HSE06 run on Na2TiWN4 (space group I-4) finished: E_f = -0.81 eV/atom
vdW-DF-C09 run on Hf4C3O (space group R-3m) (remark: doubtful: it includes the strain energy of another functional's geometry) finished: E_f = -1.55 eV/atom
r2SCAN run on Ca2In3Cu2 (space group C2/m) finished: E_f = -0.33 eV/atom
WC run on VCrIr6 (space group P4/mmm) (remark: doubtful: it includes the strain energy of another functional's geometry) finished: E_f = -0.33 eV/atom